Computed values

CsCl-type IrAl(110)–O–CsCl-type IrAl(110) junction with 3.2 O atoms per nm², bottom-to-top order, close-packed directions parallel by DFT-PBEsol (remark: the same calculation in r2SCAN missed its lab check; an idealized interface; the parted faces rebuild) -> minimum work of separation 3.86 J/m^2
Σ27 (115)[1-10] symmetric tilt grain boundary in diamond-cubic Ge by DFT-PBEsol (remark: not checked against measurements) -> work of separation 1.66 J/m^2
the Σ57 (558)[1-10] symmetric tilt grain boundary in bcc Ta by DFT-r2SCAN (remark: not checked against measurements; may depend on the cell's size) -> work of separation 4.84 J/m^2
Si-terminated fluorite CoSi2(111) homojunction at an interfacial C coverage of 11.4 atoms nm⁻², aligned leads with parallel close-packed rows, layers given bottom to top by DFT-r2SCAN (remark: this method missed its lab check; an idealized interface; a lower structure may exist) -> minimum work of separation 1.81 J/m^2
(032) TB in C54 TiSi2, a shortest, c longest by DFT-PBEsol (remark: not checked against measurements) -> work of separation 3.29 J/m^2
Σ21 (4-21)[11-2] symmetric tilt grain boundary in fluorite NiSi2 by DFT-r2SCAN (remark: not checked against measurements) -> work of separation 1.70 J/m^2
Σ3 asymmetric tilt GB in fcc Ir, (771) plane of one grain facing (113) of the other, tilt axis [1-10] by RPBE (remark: not checked against measurements) -> work of separation 4.25 J/m^2
junction of (110)-oriented bcc molybdenum and (111)-oriented fcc copper with 7.8 atoms of carbon per nm² between them, bottom-to-top order, 11:14 surface-cell match, maximum strain 1.7%, 4° twist between close-packed rows of successive crystals by DFT-PBEsol (remark: the same calculation in r2SCAN missed its lab check; an idealized interface; a lower structure may exist) -> minimum work of separation 3.16 J/m^2
Σ = 17 [1-10] symmetrical tilt boundary on the (223) plane of b.c.c. Nb by DFT-r2SCAN (remark: not checked against measurements) -> work of separation 4.16 J/m^2
hcp Ru(0001) / 7.1 O atoms per nm² / fcc Rh(111) junction, bottom layer first, strain at most 0.3%, close-packed rows parallel by DFT-PBEsol (remark: the same calculation in r2SCAN missed its lab check; an idealized interface; the parted faces rebuild) -> minimum work of separation 2.85 J/m^2
(32-52) twin interface in Ru (hcp) by RPBE (remark: not checked against measurements) -> work of separation 4.26 J/m^2
the C11b MoSi2(110) / 2.8 F atoms per nm² / C11b MoSi2(110) junction, listed from the bottom up, close-packed rows parallel by DFT-PBEsol (remark: the same calculation in r2SCAN missed its lab check; an idealized interface; the parted faces rebuild) -> minimum work of separation 3.36 J/m^2